With r2SCAN (VASP, free layers: 2, k points: 12, layers: 4), we obtain for O₂ on Pd(111) at an oxygen coverage of 1/2 ML an E_act (O₂ diss.) of 1.84 eV, an energy of dissociative adsorption of O₂ of 0.55 eV and a work function before O₂ adsorption of 6.28 eV.

With the mean of r2SCAN and BEEF-vdW, we obtain for O₂ on an adsorbate-free rhodium monolayer supported on the iridium (111) surface an E_act (O₂ diss.) of 0.00 eV and an energy of dissociative adsorption of O₂ of -3.82 eV.

Calculations on O₂ on pristine Co(0001) with r2SCAN (our DFT code, free layers: 2, k points: 16, layers: 6) yield an E_act (O₂ diss.) of 0.00 eV, an energy of dissociative adsorption of O₂ of -5.27 eV and a work function before O₂ adsorption of 4.99 eV.

Calculations on O₂ on Ta(110) at an oxygen coverage of 1/2 ML with BEEF-vdW (VASP) yield an E_act (O₂ diss.) of 0.00 eV, an energy of dissociative adsorption of O₂ of -8.17 eV and a work function before O₂ adsorption of 5.10 eV.

Calculations on O₂ on Mo(110) with 3/8 ML of preadsorbed O away from the pair with r2SCAN (our DFT code, free layers: 2, k points: 12, layers: 4, vacuum ang: 18) yield an E_act (O₂ diss.) of 0.00 eV, an energy of dissociative adsorption of O₂ of -7.71 eV and a work function before O₂ adsorption of 4.90 eV.

Calculations on O₂ on pristine Ti(0001) with the mean of r2SCAN and BEEF-vdW yield an E_act (O₂ diss.) of 0.00 eV, an energy of dissociative adsorption of O₂ of -12.06 eV and a work function before O₂ adsorption of 4.53 eV.

Calculations on O2 on a monolayer of Pt on Ru(0001), bare with r2SCAN (VASP) yield an E_act (O₂ diss.) of 0.65 eV, an energy of dissociative adsorption of O₂ of -0.81 eV and a work function before O₂ adsorption of 5.47 eV.

With BEEF-vdW (Quantum ESPRESSO, free layers: 2, k points: 12, layers: 4), we obtain for O₂ on Re(0001) at an oxygen coverage of 1/4 ML an E_act (O₂ diss.) of 0.00 eV and an energy of dissociative adsorption of O₂ of -6.49 eV.